{"formula": "tetragonal HoNi₄In₆", "sg": "I-42m, #121", "xc": "r2SCAN", "bulk modulus K [GPa]": 99}
{"formula": "rhombohedral K₄MgCl₆", "sg": "R-3c, #167", "xc": "r2SCAN", "bulk modulus K [GPa]": 20}
{"formula": "trigonal NiIn₃₆Te₁₇Se₁₈", "sg": "P3m1, #156", "xc": "r2SCAN+rVV10", "bulk modulus K [GPa]": 25}
{"formula": "GaAl3As4", "sg": "I-42m", "xc": "r2SCAN+rVV10", "bulk modulus K [GPa]": 77}
{"formula": "rhombohedral antimony", "measured": "bulk modulus = 38.3 GPa (measurement temperature between 1 and 300 K)", "xc": "r2SCAN+rVV10", "bulk modulus K [GPa]": 40}
{"formula": "monoclinic Ta₃V₇Si₆", "sg": "Cm, #8", "xc": "r2SCAN", "bulk modulus K [GPa]": 213}
{"formula": "MoZn3", "sg": "Pm-3m", "xc": "PBEsol", "bulk modulus K [GPa]": 158}
{"formula": "HfZrS6", "sg": "Pm", "xc": "r2SCAN+rVV10", "bulk modulus K [GPa]": 44}
{"formula": "orthorhombic lithium orthothioborate (Li₃BS₃)", "sg": "Pnma, #62", "xc": "r2SCAN+rVV10", "bulk modulus K [GPa]": 29}
{"formula": "monoclinic Y₄AgTe", "sg": "P2₁/m, #11", "xc": "r2SCAN+rVV10", "bulk modulus K [GPa]": 59}
{"formula": "tetragonal V₈Co", "sg": "I4/mmm, #139", "xc": "r2SCAN", "bulk modulus K [GPa]": 190}
{"formula": "triclinic CaCo₃V₄O₁₂", "sg": "P1, #1", "xc": "r2SCAN+U", "bulk modulus K [GPa]": 212}
{"formula": "tetragonal Ta₄VSi₃", "sg": "I4/mcm, #140", "xc": "r2SCAN", "bulk modulus K [GPa]": 225}
{"formula": "hexagonal Zr₅GaSn₃", "sg": "P6₃/mcm, #193", "xc": "PBEsol", "bulk modulus K [GPa]": 119}
{"formula": "Cu3GaSe4", "sg": "I-42m", "xc": "r2SCAN", "bulk modulus K [GPa]": 73}
{"formula": "Ti5CO2N2", "sg": "R-3m", "xc": "r2SCAN", "bulk modulus K [GPa]": 252}
{"formula": "Sr2Cd3Ga", "sg": "Cm", "xc": "r2SCAN", "bulk modulus K [GPa]": 39}
{"formula": "Sc2Hf3N4", "sg": "P-3m1", "xc": "r2SCAN", "bulk modulus K [GPa]": 184}
{"formula": "tetragonal Th₅Ge₄As", "sg": "I4/m, #87", "xc": "r2SCAN+rVV10", "bulk modulus K [GPa]": 96}
{"formula": "triclinic Ag₈Ir(BC₄N₄)₇(CN)₄", "sg": "P1, #1", "xc": "r2SCAN", "bulk modulus K [GPa]": 6}
{"formula": "orthorhombic TaRh₆In₅", "sg": "Cmmm, #65", "xc": "r2SCAN", "bulk modulus K [GPa]": 178}
{"formula": "orthorhombic Ca₃Pd₃Hg", "sg": "Cmcm, #63", "xc": "r2SCAN", "bulk modulus K [GPa]": 61}
{"formula": "triclinic Na₂HfSi₂O₇", "sg": "P-1, #2", "xc": "r2SCAN+rVV10", "bulk modulus K [GPa]": 79}
{"formula": "tetragonal SrNb₄O₆", "sg": "P4/mmm, #123", "xc": "PBEsol", "bulk modulus K [GPa]": 209}